First-principles data

rocksalt TiN
functional: DFT (PBEsol)
density of states within about 0.2 eV of the Fermi level: 0.404 states/eV per atom
mean Fermi velocity: 7.330 10⁵ m/s

ScLiSn (space group F-43m)
functional: r2SCAN meta-GGA
density of states within about 0.2 eV of the Fermi level: 0.156 states/eV per atom
mean Fermi velocity: 4.038 10⁵ m/s

VHfCN (space group I-4m2), with the lattice vectors of TiHfCN
functional: rev-vdW-DF2
density of states within about 0.2 eV of the Fermi level: 0.465 states/eV per atom

Li2PdSb (space group F-43m)
functional: DFT (PBEsol)
density of states within about 0.2 eV of the Fermi level: 0.306 states/eV per atom
mean Fermi velocity: 8.172 10⁵ m/s

HgSiBi2 (space group P3m1)
functional: r2SCAN meta-GGA
density of states within about 0.2 eV of the Fermi level: 0.470 states/eV per atom
mean Fermi velocity: 4.634 10⁵ m/s

VOBr, nanosheet, +2% in-plane biaxial strain
functional: optB86b-vdW+U
remark: doubtful: the run may have ended in a false, metastable or unconverged electronic or spin state
density of states within about 0.2 eV of the Fermi level: 0.694 states/eV per atom
spin polarisation near the Fermi level: 100 %
largest spin moment on one atom: 1.994 μB

Ba2PtCdC6 (space group Fm-3m)
functional: DFT-LDA
density of states within about 0.2 eV of the Fermi level: 1.088 states/eV per atom

ScVSi2 (space group Pmc2_1), +3% [001] uniaxial strain
functional: DFT (PBEsol)
density of states within about 0.2 eV of the Fermi level: 0.400 states/eV per atom
energy relative to the unstrained cell: 5.620 meV/atom
uniaxial stress, positive in tension: 3.948 GPa

β-SrSi2 (space group I41/amd)
functional: rSCAN
density of states within about 0.2 eV of the Fermi level: 0.292 states/eV per atom

Ga2SbCl (space group P-6m2)
functional: DFT-LDA
density of states within about 0.2 eV of the Fermi level: 0.229 states/eV per atom

PdPt2NiSi4 (space group Pm), at a pressure of 8 GPa
functional: PBEsol+SOC
density of states within about 0.2 eV of the Fermi level: 0.271 states/eV per atom

Sc3W3As2 (space group Amm2), at a pressure of 2 GPa
functional: r2SCAN meta-GGA
density of states within about 0.2 eV of the Fermi level: 0.754 states/eV per atom